Compound	Space group	System	Functional	Remark	Result
orthorhombic NaCu<sub>2</sub>Ga<sub>3</sub> (100)	Cmcm, orthorhombic	-	RPBE	relaxed again to a volume 8% larger than its try's	E<sub>ads</sub>(N) from RPBE 0.53 eV
tetragonal Zr<sub>2</sub>MoIn (001)	P4/mmm, tetragonal	-	RPBE	-	E<sub>ads</sub>(N) from RPBE -2.11 eV
orthorhombic Sc<sub>7</sub>SbS<sub>5</sub> (130)	Cmcm, orthorhombic	-	RPBE	-	E<sub>ads</sub>(N) from RPBE -2.46 eV
rhombohedral Ti<sub>5</sub>CN<sub>4</sub> (10-110)	R-3m, rhombohedral	-	RPBE	-	E<sub>ads</sub>(N) from RPBE 0.16 eV
ScTi2N2	Immm	(103) surface	RPBE	-	E<sub>ads</sub>(N) from RPBE -2.98 eV
orthorhombic BaCaSb<sub>3</sub>	Pnna, orthorhombic	-	RPBE	-	E<sub>ads</sub>(N) from RPBE 0.73 eV
Laves phase Mg<sub>2</sub>Cu<sub>3</sub>Si	-	-	RPBE	+0.82 eV on another face	E<sub>ads</sub>(N) from RPBE 0.20 eV
monoclinic SrRh<sub>3</sub>Sb<sub>2</sub>	C2/m, monoclinic	-	RPBE	+0.20 eV on another face	E<sub>ads</sub>(N) from RPBE -0.13 eV
tetragonal Fe<sub>4</sub>Pt (100)	I4/m, tetragonal	-	RPBE	-	E<sub>ads</sub>(N) from RPBE -0.56 eV
Fe3Co3Si2	R3m	(11-20) surface	RPBE	-	E<sub>ads</sub>(N) from RPBE -0.51 eV
tetragonal CaMgGe (001)	P4/nmm, tetragonal	-	RPBE	-	E<sub>ads</sub>(N) from RPBE 0.82 eV
tetragonal ordered In<sub>0.5</sub>Ga<sub>0.5</sub>Bi	I-42d, tetragonal	-	RPBE	relaxed again to a volume 8% larger than its try's	E<sub>ads</sub>(N) from RPBE 2.11 eV
Y3Ga9Al2	Immm	(001) surface	RPBE	-	E<sub>ads</sub>(N) from RPBE -0.14 eV
Mn3Co3Ga2	R3m	(11-20) surface	RPBE	-	E<sub>ads</sub>(N) from RPBE -1.06 eV
FeCo3	Pm-3m	(111) surface, slab: large	RPBE	-	E<sub>ads</sub>(N) from RPBE -0.44 eV; E<sub>ads</sub>(O) from RPBE -0.21 eV; ΔE_N* − ΔE_O* (RPBE) -0.225 eV
LaFeSi	P4/nmm	(001) surface	RPBE	-	E<sub>ads</sub>(N) from RPBE -0.81 eV